Computed values

NiSi (space group Pnma), free-standing 1.17 nm thick (010) film, 7 atomic layers, with 3.5 N atoms/nm² adsorbed in an ordered layer on the top face, 300 K, current along [001] by r²SCAN (remark: not checked against measurements) => ballistic-limit G/W 4.50 G₀/nm, Sharvin conductance per unit cross section G$_{Sh}$/A 0.298 ×10¹⁵ S/m², ballistic conductance per unit area normalised by its bulk value 0.594, ratio of electrical conductivity to that of the bulk for a common constant relaxation time 0.294, fraction of the adsorbate-free film's ballistic conductance along the same lattice direction 0.669
MoO(OH)Cl$_2$* dissociation into MoOCl$_2$* and OH* on Mo(111) by r2SCAN+rVV10//rev-vdW-DF2 (remark: this method puts whole depositions too far uphill) => ΔE$_{rxn}$ (species adsorbed separately) -0.05 eV
the gas-phase dissociative electron attachment e⁻ + SnEt3Cl → SnEt3 + Cl⁻ by r2SCAN-D4//ωB97X-D3(BJ) (remark: not checked against measurements) => thermodynamic energy threshold E$_{thr}$ at 0 K 0.65 eV
neutral Mo atom interacting with a neutral Cs atom in vacuum, lowest-energy state found, with respect to the isolated atoms by scalar-relativistic ωB97M-V (remark: not checked against measurements) => interaction energy at a separation of 0.8 Å 654.8 eV, interaction energy at a separation of 0.9 Å 419.4 eV, interaction energy at a separation of 1 Å 276.8 eV, interaction energy at a separation of 1.1 Å 184.9 eV, interaction energy at a separation of 1.2 Å 124.6 eV, interaction energy at a separation of 1.3 Å 84.77 eV
the gas-phase dissociative ionization e⁻ + SiMe3(OiPr) → SiMe2(OiPr) + CH3⁺ + 2 e⁻ by ωB97M-V//ωB97X-D3(BJ) (remark: not checked against measurements) => thermodynamic energy threshold E$_{thr}$ at 0 K 13.80 eV
Y-substituted wurtzite AlN (8.33% cation-site substitution), (0001) thin film under 0% biaxial strain, one quasirandom Al$_{44}$Y$_4$N$_{48}$ supercell, monodomain state by r²SCAN (remark: not checked against measurements) => C11 357 GPa, C12 139 GPa, C13 113 GPa, C33 328 GPa, C44 110 GPa
gas-phase dissociation InMe2(NiPr2) → InMe2 + NiPr2 by B2GP-PLYP-D3(BJ)//ωB97X-D3(BJ) (remark: not checked against measurements) => bond dissociation energy D_0 2.73 eV
amorphous SiO$_2$ with one OH group per six Si atoms (Si$_{36}$O$_{75}$H$_6$ model), reaction Si-O + H2O → Si-OH + H-O of one molecule with one Si-O bond, single 1.64 Å bond picked for low TS energy, attacked Si 4-fold coordinated by O, leaving O 2-fold coordinated by Si, bond angle at that O 120° by r2SCAN on r2SCAN+rVV10 geometries (remark: not checked against measurements; the glass is a bond-switching model) => encounter complex energy relative to the infinitely separated molecule and glass -0.38 eV
sinoite (disilicon dinitride oxide), substitutional copper impurity at the silicon site, charge -2, spin 1/2, about C1 symmetry, nucleus: N with 2 Si at 1.65 Å and 1 Cu at 1.89 Å, 1.89 Å from the atom with the most spin by PBEsol on HSE06 geometries => isotropic ¹⁴N hfcc 7.44 MHz, ¹⁴N dipolar HFCC A$_{dip}$ (A∥ = A$_{iso}$ + 2A_dip) 5.52 MHz, C$_Q$(¹⁴N) -1.13 MHz, integrated spin magnetization in the atom's Voronoi volume 0.112 electrons
gas-phase dissociation 4-NCC6H4NH2⁺ → C7H4N (SMILES N#Cc1cc[c]cc1) + NH2⁺, parent molecule: 4-aminobenzonitrile by ωB97M-V//ωB97X-D3(BJ) (remark: not checked against measurements) => 0 K dissociation energy 7.57 eV
zinc-blende aluminium arsenide (space group F$\bar{4}$3m), substitutional ruthenium impurity at the aluminum site, charge state +1, free-carrier scattering neglected, defect concentration 1 × 10²⁰ cm⁻³ by HSE06 (partly with r2SCAN force constants) + T-matrix and Boltzmann transport (remark: the same calculation in r2SCAN missed its lab check on dopants that give free carriers; the defect's scattering is probably a little low) => lattice thermal conductivity κ$_L$ at 200 K 62.3 W/mK, lattice thermal conductivity κ$_L$ at 400 K 35.8 W/mK, lattice thermal conductivity κ$_L$ at 600 K 25.4 W/mK
diamond cubic elemental silicon (space group Fd$\bar{3}$m), tin substitutional complexed with a platinum substitutional, total magnetic moment 0 μB for q = +2 and 1 μB for q = +1 by HISS (remark: such values missed their lab check) => structural relaxation energy of the q = +2 state from the atomic positions of the q = +1 state 0.15 eV, electron–phonon coupling strength (Huang–Rhys factor) in charge state +2, from the geometry of charge state +1 11, effective phonon energy at charge +2, +2/+1 configuration coordinate 14 meV, structural relaxation energy of the q = +1 state from the atomic positions of the q = +2 state 0.17 eV, electron–phonon coupling strength (Huang–Rhys factor) in charge state +1, from the geometry of charge state +2 12, effective phonon energy at charge +1, +2/+1 configuration coordinate 14 meV
the gas-phase dissociation SiHClI2 → SiClI2 + H by PBE0-D3(BJ)//ωB97X-D3(BJ) (remark: not checked against measurements) => bond dissociation energy D_0 3.43 eV
the gas-phase dissociative electron attachment e⁻ + GeH(GeH3) → GeH⁻ + GeH3 by ωB97M-V//ωB97X-D3(BJ) (remark: not checked against measurements) => thermodynamic energy threshold E$_{thr}$ at 0 K 1.21 eV
Ti(C6H6)2 adsorbed on Si-terminated C49-TiSi2(021) (axes a < c < b) by optB88-vdW//rev-vdW-DF2 (remark: the same calculation in rev-vdW-DF2 missed its lab check on binding energies) => G$_{ads}$ (harmonic), 10 Pa, 200 °C 0.31 eV, G$_{ads}$ (harmonic), 10 Pa, 300 °C 0.57 eV, G$_{ads}$ (harmonic), 10 Pa, 400 °C 0.83 eV
bare W(110) surface, Mo(CO)6 adsorbed on a full inhibitor layer of hexanethiol (bound by HexSH → C6H13S* + ½ H2; 6.1 per nm²), less one molecule per cell,, slab cell with a surface area of 1.48 nm² by r2SCAN+rVV10 (remark: not checked against measurements; the reference layer relaxed to a lower form) => adsorption energy for molecular (undissociated) adsorption, negative if favorable -0.49 eV
gaseous CH2CCHCCH, 10 Pa in 100 Pa of N2 by unimolecular rate theory on CCSD(T)//PBE0-D3(BJ) (remark: the same calculation in ωB97M-V missed its lab check on main-group rates; faster routes may be missing) => log10(k$_{max}$ / s⁻¹) for total one-step unimolecular decomposition at 100 °C, with k$_{max}$ an upper bound -32.3, log10(k$_{max}$ / s⁻¹) for total one-step unimolecular decomposition at 200 °C, with k$_{max}$ an upper bound -21.9, log10(k$_{max}$ / s⁻¹) for total one-step unimolecular decomposition at 300 °C, with k$_{max}$ an upper bound -15.2, log10(k$_{max}$ / s⁻¹) for total one-step unimolecular decomposition at 400 °C, with k$_{max}$ an upper bound -10.4, temperature where the upper bound to the summed rate of one-step unimolecular decomposition pathways equals 0.01 s⁻¹ 695 °C
the aqueous cleavage of the Si-Si bond of Si(OH)3-SiH3 (a cluster model of silicon) by HF2⁻, 1 further explicit water, etchant at 1 mol/L, associative path by ωB97M-V/SMD//B3LYP-D4 (remark: this method missed its lab check; with so few waters the separated reactants lie too high, so the etchant seems too reactive) => Gibbs free energy of association of the separated reactants into the reactant complex at 25 °C 6.8 kJ mol⁻¹, free energy of the Si–F bond-forming transition state TS1 relative to the isolated reactants at 25 °C 40.9 kJ mol⁻¹, ΔG(INT) vs. separated reactants (adduct, 25 °C) 21.4 kJ mol⁻¹, ΔG(TS2) vs. separated reactants (Si–Si cleavage, 3 H transfers, 25 °C) 48.3 kJ mol⁻¹, product-complex free energy at 25 °C, referenced to the free reactants -108.4 kJ mol⁻¹
am-InGaZnO$_4$, Zn atom (bonded to 4 O; 3.11 Å from the defect) at an O vacancy (charge +2; the missing O was bonded to 2 In, 1 Ga and 1 Zn; nearest metals Zn at 2.5 Å, In at 2.5 Å, Ga at 2.7 Å, In at 2.8 Å and Zn at 3.1 Å) by r²SCAN (remark: not checked against measurements; a learned potential made the glass; without the cell's charged background, about 0.2 eV higher per unit of positive charge; with the core hole its sign may differ) => Zn 1s binding energy shift in the initial-state approximation, relative to the Zn mean in the pristine film -0.41 eV, initial-state Zn 1s core-level binding energy shift relative to the same atom in the defect-free structure -0.19 eV
Al$_2$O$_3$ layer on the (0001) surface of Al$_{0.25}$Ga$_{0.75}$N, O atom (bonded to 3 Al at 1.79 to 2.02 Å; 2.0 Å from the defect's centre; 4.1 Å into the amorphous Al2O3 from the interface at the Ga face (0001) of Al0.25Ga0.75N) at an O vacancy (charge 0; 4.8 Å into the amorphous Al2O3 from the interface at the Ga face (0001) of Al0.25Ga0.75N) in a stack by r2SCAN ΔSCF on HSE06 geometries (remark: atoms' shifts narrowly missed their lab check; one small model of the interface; the glass has partly ordered; atoms move off their sites) => oxygen 1s binding energy minus its average over the interior of the amorphous Al$_2$O$_3$ lacking the defect -0.69 eV
amorphous HfO$_2$ surface with an F coverage of 6.7 nm⁻², ligand transfer F* + Hacac → acac* + HF, which hands acac to a top Hf atom (originally bonded to 5 F and 1 O), A = 1.19 nm² per surface cell by RPBE//r2SCAN+rVV10 (remark: not checked against measurements; one patch of a glass that a learned potential made; the surface is metastable, as it has a lower form) => binding energy of the reactant on the surface before reaction (negative if bound) -0.56 eV, energy change from the separated reactants to the products as adsorbed, desorption not included 0.06 eV, reaction energy from the separated reactants to the separated products, in the surface's lowest form found 0.15 eV
gas-phase reaction AlH2(OEt) → AlH + EtOH by CCSD(T)//PBE0-D3(BJ) (remark: not checked against measurements) => one-step activation enthalpy at 298 K 296.3 kJ mol⁻¹
amorphous 1:3:6 indium-gallium-zinc oxide, O atom (neighbours Ga at 1.89 Å (which has 3 O), Zn at 1.95 Å (4 O), Zn at 1.98 Å (3 O), Zn at 2.24 Å (5 O); 2.9 Å from the defect) at an O vacancy (charge +1; the missing O was bonded to 2 Ga and 2 Zn; nearest metals Ga at 1.8 Å, Zn at 2.2 Å, Zn at 2.4 Å, Ga at 3.0 Å and Zn at 3.1 Å) by HSE06 on r2SCAN geometries (remark: a learned potential made the glass; it may ionize in a larger cell; this form is never the stable one in HSE06) => N$_s$↑ − N$_s$↓ in the atom's PAW sphere 0.010 electrons, p-electron spin moment of the atom within its PAW sphere 0.066 electrons
V_O in a-In-Ga-Zn-O (In:Ga:Zn = 4:1:1), mean over sites, E$_F$ = E$_c$, versus ½O$_2$ by r²SCAN (remark: a learned potential made the glass; not checked against measurements; some of its traps are shallow in r2SCAN, and may ionise in a larger cell) => formation energy of the defect in the 0 charge state 3.65 eV
adsorbed SF$_4$ on a fluorinated α-Al$_2$O$_3$ (0001) surface carrying 15.3 bridging F atoms per nm², molecularly adsorbed at 0.73 per nm² by ωB97M-V//r2SCAN+rVV10 (remark: not checked against measurements) => E$_{ad}$ (negative values indicate attraction to the surface) -0.27 eV
Ru (space group P63/mmc), jump of one solute Zn atom into a neighboring Ru vacancy, 2.64 Å jump with fractional vector 0.33, 0.67, 0.5 by LAK + a wind-force scattering model (remark: the same calculation in r2SCAN missed its lab check; its sign is often wrong in transition metals) => wind effective valence times resistivity, K, with the current parallel to the atomic jump (negative sign for a wind force along the electron flow) 46 μΩ-cm
am-Ga$_2$O$_3$, Ga atom (neighbours O at 1.83, 1.85, 1.92 and 1.97 Å; nearest metal Ga at 2.85 Å; 4.82 Å from the defect) at an O vacancy holding one H (charge 0; as H on metal; the missing O was bonded to 3 Ga; nearest metals Ga at 1.9 Å, Ga at 2.0 Å, Ga at 2.4 Å, Ga at 3.4 Å and Ga at 3.6 Å) by r²SCAN (remark: not checked against measurements; a learned potential made the glass; it may ionize in a larger cell; this method's Ga and In couplings were 30 to 70% too small in two measured radicals; the isotropic part lacks core polarization; this form is never the stable one in HSE06) => isotropic ⁶⁹Ga hyperfine interaction A$_{iso}$ 431 MHz, gallium-69 principal hyperfine value of least magnitude 426 MHz, ⁶⁹Ga hyperfine tensor eigenvalue of second-largest magnitude 427 MHz, ⁶⁹Ga hyperfine principal value (largest in magnitude) 439 MHz
aniline adsorbed on β-Si3N4(0001) with 6.0 OH and 6.0 NH per nm², molecularly adsorbed at 0.67 per nm² by HSE06-D3//r2SCAN+rVV10 (remark: not checked against measurements; the surface is metastable, as it has a lower form) => E$_{ad}$ (negative values indicate attraction to the surface) -0.83 eV
4H-carborundum (space group P6$_3$mc), oxygen in an interstitial position complexed with hydrogen in an interstitial position, ground-state structure at each charge state q by DD-r2SCAN (remark: not checked against measurements) => minimum principal component of the elastic dipole tensor, charge state +1, Fermi level at the valence band maximum (positive for expansion) 5.5 eV, middle principal elastic dipole moment at charge +1, Fermi level at VBM (sign convention: positive expands the crystal) 12.0 eV, highest principal component of the elastic dipole tensor, P$_{max}$ (charge state +1, Fermi level at the valence band maximum, positive for expansion of the host) 32.2 eV
the aqueous cleavage of the Ga-Sb bond of Ga(OH)2(H2O)-SbH2 (a cluster model of GaSb) by H3PO4, 3 further explicit waters, etchant at 1 mol/L, a path on which the metal first binds the new group by B3LYP-D4/C-PCM (remark: this method missed its lab check; the metal has fewer neighbors than in many solids, so may react far more easily than its film; the metal may hold too few waters; ωB97M-V's barriers on metals are below measured ones) => free energy difference at 25 °C between the two points that fix the ωB97M-V barrier (upper minus lower) 91.9 kJ mol⁻¹
amorphous 1:4:1 indium-gallium-zinc oxide, Ga atom (bonded to 4 O; 2.88 Å from the defect) at an O vacancy holding one H (charge +1; as H on metal; the missing O was bonded to 1 In and 2 Ga; nearest metals Ga at 1.9 Å, In at 2.5 Å, Ga at 2.9 Å, Ga at 2.9 Å and Ga at 3.3 Å) by HSE06 on r2SCAN geometries (remark: such values missed their lab check; a learned potential made the glass) => quadrupole interaction constant C_Q of the ⁷¹Ga nucleus -12.0 MHz
amorphous oxide of In and Zn in the atomic ratio 1:2, O atom (bonded to 3 In and 1 Zn; 2.80 Å from the defect) at an O vacancy holding one H (charge +1; as H on metal; the missing O was bonded to 4 In; nearest metals In at 1.9 Å, In at 2.2 Å, In at 2.5 Å, Zn at 2.9 Å and In at 2.9 Å) by r²SCAN (remark: not checked against measurements; a learned potential made the glass; without the cell's charged background, about 0.2 eV higher per unit of positive charge; with the core hole its sign may differ) => O 1s binding energy shift in the initial-state approximation, relative to the O mean in the pristine film 0.03 eV, initial-state O 1s core-level binding energy shift relative to the same atom in the defect-free structure 0.18 eV